First-principles data

At the r2SCAN+D4 level, trigonal Bi₂Ag₃Te₃I₃ [P31m] shows a volumetric mass density of 6.44 g/cm³ and an energy above the lowest-energy combination of other phases of 56 meV per atom.
At the DFT (r2SCAN) level, tetragonal Hg₂Hf [I4/mmm] shows a volumetric mass density of 15.29 g/cm³, an energy above the lowest-energy combination of other phases of 60 meV per atom, a cohesive energy of 2.45 eV atom⁻¹ and a DOS at E_F of 0.50 per eV per atom.
According to DFT (r2SCAN), monoclinic Sn₃Zr₂O₁₀ [C2/m] has a volumetric mass density of 6.26 g/cm³, an energy above the lowest-energy combination of other phases of 80 meV per atom and a cohesive energy of 5.84 eV atom⁻¹.
At the DFT (r2SCAN) level, tetragonal Th₂BaP₂ [I4/mmm] shows a volumetric mass density of 6.86 g/cm³, an energy above the lowest-energy combination of other phases of 131 meV per atom, a cohesive energy of 5.40 eV atom⁻¹ and a DOS at E_F of 0.84 per eV per atom.
According to DFT (r2SCAN), orthorhombic K₂GeAs₂ [Ibam] has a volumetric mass density of 3.23 g/cm³, an energy above the lowest-energy combination of other phases of -39 meV per atom and a cohesive energy of 2.78 eV atom⁻¹.
According to DFT (r2SCAN), LaMn2C2 [I4/mmm] has a volumetric mass density of 6.98 g/cm³, an energy above the lowest-energy combination of other phases of 62 meV per atom, a cohesive energy of 5.31 eV atom⁻¹ and a DOS at E_F of 0.47 per eV per atom.
At the DFT (r2SCAN) level, cubic PbBaLi₂ [Fm-3m] shows a volumetric mass density of 5.61 g/cm³, an energy above the lowest-energy combination of other phases of 48 meV per atom, a cohesive energy of 2.49 eV atom⁻¹ and a DOS at E_F of 0.08 per eV per atom.
At the DFT (r2SCAN) level, monoclinic Y₂RbSbS₅ [P2₁/c] shows a volumetric mass density of 3.73 g/cm³, an energy above the lowest-energy combination of other phases of 17 meV per atom and a cohesive energy of 4.63 eV atom⁻¹.
At the r2SCAN+U level, monoclinic Mn₅Li₁₁SbO₁₈ [C2] shows a volumetric mass density of 4.13 g/cm³ and an energy above the lowest-energy combination of other phases of 16 meV per atom.
At the DFT (r2SCAN) level, matlockite-type BaClF [P4/nmm] shows a volumetric mass density of 4.53 g/cm³, an energy above the lowest-energy combination of other phases of -54 meV per atom and a cohesive energy of 5.02 eV atom⁻¹. When it is measured, the density is 4.51 g/cm³ (tetragonal, 291 K).
At the DFT (r2SCAN) level, monoclinic CaFeO₅P [C2/c] shows a volumetric mass density of 3.77 g/cm³, an energy above the lowest-energy combination of other phases of 17 meV per atom and a cohesive energy of 5.61 eV atom⁻¹.
According to r2SCAN+U+rVV10, KNiCrF6 [P-31c] has a volumetric mass density of 3.30 g/cm³ and an energy above the lowest-energy combination of other phases of 20 meV per atom.
At the DFT (r2SCAN) level, tetragonal BeNiHf [P4/nmm] shows a volumetric mass density of 10.19 g/cm³, an energy above the lowest-energy combination of other phases of 70 meV per atom, a cohesive energy of 5.30 eV atom⁻¹ and a DOS at E_F of 0.52 per eV per atom.
At the DFT-PBE level, orthorhombic PtCs₂P₂ [Cmcm] shows a volumetric mass density of 5.22 g/cm³, an energy above the lowest-energy combination of other phases of 258 meV per atom, a cohesive energy of 3.09 eV atom⁻¹ and a DOS at E_F of 0.88 per eV per atom.
According to r2SCAN+U, hexagonal VCsF₃ [P6₃/mmc] has a volumetric mass density of 4.77 g/cm³.
At the DFT-PBE level, orthorhombic Mn₂CuKS₃ [Fmmm] shows a volumetric mass density of 3.32 g/cm³, an energy above the lowest-energy combination of other phases of -5 meV per atom and a cohesive energy of 3.81 eV atom⁻¹.